{"formula": "amorphous In-Ga oxide (In:Ga = 1:5)", "case": "Ga atom (bonded to 4 O; 3.22 Å from the defect) at an O vacancy (charge 0; the missing O was bonded to 1 In and 2 Ga; nearest metals Ga at 1.5 Å, In at 1.8 Å, Ga at 2.3 Å, Ga at 3.2 Å and Ga at 3.4 Å)", "xc": "r2SCAN", "remark": "not checked against measurements; a learned potential made the glass; with the core hole its sign may differ", "initial-state Ga 1s binding-energy shift (relative to its element's mean in the defect-free film) [eV]": 0.15, "initial-state Ga 1s binding-energy shift (relative to the same atom without the defect) [eV]": 0.01}